* AuAg3Mg4 (R-3m): DFT (r2SCAN) states at Fermi level with spin-orbit coupling 0.28 per eV per atom
* VFe4Pt (F-43m): DFT (r2SCAN) states at the Fermi level per eV per atom of its element (V 3d) 0.85, states at the Fermi level per eV per atom of its element (Fe 3d) 0.44, states at the Fermi level per eV per atom of its element (Pt 5d) 0.30